MgSe [R3m] by r2SCAN+rVV10 → electron effective mass m_n* (density of states) 0.22 m_0, effective density of states in the conduction band at 300 K 2.5e+18 cm⁻³, energy separation to the next conduction band 1.36 eV, effective hole mass 1.6 m_0, m_h* (DOS) 2.3 m_0, N_V (300 K) 8.9e+19 cm⁻³